With r²SCAN, we obtain for Mo3Mn3C (Fd-3m) a ρ of 8.52 g/cm3, an energy relative to the most stable decomposition products of 11 meV per atom, an E_coh per atom of 4.93 eV/atom and a density of states at the Fermi energy of 0.52 per eV per atom.

With r2SCAN+U, we obtain for FeScMoO4 (Imma, No. 74) a ρ of 5.09 g/cm3.

Calculations on BaRu2O5 (Cmmm) with r²SCAN yield a ρ of 7.04 g/cm3, an energy relative to the most stable decomposition products of 112 meV per atom and an E_coh per atom of 5.22 eV/atom.

Calculations on La2YS5 (P21/m, No. 11) (no spin) with r2SCAN+rVV10 yield a ρ of 4.60 g/cm3 and an E_coh per atom of 5.84 eV/atom.

Calculations on WZn3As4 (P-1) with r2SCAN+rVV10 yield a ρ of 7.74 g/cm3, an energy relative to the most stable decomposition products of 93 meV per atom, an E_coh per atom of 3.29 eV/atom and a density of states at the Fermi energy of 0.18 per eV per atom.

With r²SCAN, we obtain for zinc-blende LiI (F-43m) a ρ of 3.38 g/cm3, an energy relative to the most stable decomposition products of -950 meV per atom and an E_coh per atom of 2.81 eV/atom. Measurements on LiI (Fm-3m) find a density of 4.08 g/cm³ (theoretical density) and a cohesive energy of 529 kJ/mol (heats of formation).

With r²SCAN, we obtain for BiAuO2 (P21/m) a ρ of 10.37 g/cm3 and an E_coh per atom of 3.66 eV/atom.

With r2SCAN+U, we obtain for AgTiO2 (R-3m, No. 166) a ρ of 5.27 g/cm3, an energy relative to the most stable decomposition products of 289 meV per atom and a density of states at the Fermi energy of 0.33 per eV per atom.

Calculations on Ti2TcIr (Fm-3m) with r²SCAN yield a ρ of 10.90 g/cm3, an energy relative to the most stable decomposition products of -150 meV per atom, an E_coh per atom of 6.63 eV/atom and a density of states at the Fermi energy of 0.21 per eV per atom.

Calculations on MnVO4 (Cm, No. 8) with r2SCAN+U yield a ρ of 4.45 g/cm3 and an energy relative to the most stable decomposition products of 39 meV per atom.

Calculations on Be3Sb2P4 (P-3m1, No. 164) with r2SCAN+rVV10 yield a ρ of 3.83 g/cm3, an energy relative to the most stable decomposition products of 205 meV per atom, an E_coh per atom of 3.58 eV/atom and a density of states at the Fermi energy of 0.21 per eV per atom.

With r²SCAN, we obtain for ordered Cs0.5Li0.5Ge (Fd-3m, No. 227) a ρ of 3.78 g/cm3, an energy relative to the most stable decomposition products of 8 meV per atom and an E_coh per atom of 2.82 eV/atom.